Simulation summary

Compound & Symmetry & Theory & Volume [Å³/atom] \\
\hline
tetragonal ordered BeSe$_{0.5}$Te$_{0.5}$ & I$\bar{4}$2d & r2SCAN & 19.9 \\
orthorhombic ordered GaSe$_{0.5}$S$_{0.5}$ & Pmn2$_{1}$ & rVV10 & 24.1 \\
ordered Sr$_{0.5}$Ca$_{1.5}$Si$_{0.5}$Ge$_{0.5}$ & Pm, no. 6 & N12 & 27.5 \\
Co7Pt3 & C2/m & r2SCAN & 12.4 \\
TaWS4 & Pmma & rVV10 & 19.3 \\
trigonal Nb$_{6}$Si$_{3}$S$_{3}$TeSe$_{2}$ & P31m & r²SCAN+D3(BJ) & 20.0 \\
tetragonal calcium lanthanum selenide CaLaSe$_{2}$ & I4$_{1}$/amd & PET-OMAD-S (machine-learned potential) & 26.3 \\
rhombohedral ordered YGa$_{1.5}$Al$_{1.5}$ & R$\bar{3}$m & PBEsol & 18.8 \\
triclinic Lu$_{3}$Sb$_{3}$TeO$_{12}$ & P1 & MACE-MPA-0+D3(BJ) (machine-learned potential) & 13.6 \\
triclinic Cu$_{4}$Ge$_{2}$S$_{2}$Te$_{3}$Se & P1 & PET-OMat-S (machine-learned potential) & 23.6 \\
orthorhombic Ti$_{6}$Cu$_{4}$InPb$_{5}$ intermetallic & Amm2 & PBEsol & 18.1 \\
monoclinic tantalum molybdenum chromium nitride Ta$_{2}$Mo$_{3}$CrN$_{6}$ & C2/m & r2SCAN & 10.0 \\
monoclinic GaIn$_{5}$P$_{4}$As$_{2}$ & Cm & r2SCAN & 25.6 \\
RbSc5Te7Se & Cm & r2SCAN & 31.4 \\
Zr3TiCo4Ge4 & Cm & PET-OMat-S (machine-learned potential) & 15.5 \\
RbTlIn2Cl4 & P2/m & PBEsol0+SOC & 32.5 \\